Simulation summary

crystal	space group	system	functional	remark	result
AuBr	P42/ncm	+0.8% biaxial strain in the (001) plane	PBE+D3(BJ)	without LO-TO splitting	top optical phonon 241 cm-1
Y10Ge3Si3	P-62m	-1.5% uniaxial strain along [0001]	DFT-PBE	-	lattice constant a 8.500 Å; lattice constant c 6.309 Å; density 5.010 g/cm³; mean distance to the nearest neighbour 2.953 Å; shortest distance from Ge to its first shell of neighbours 2.923 Å; longest distance from Ge to its first shell of neighbours 3.640 Å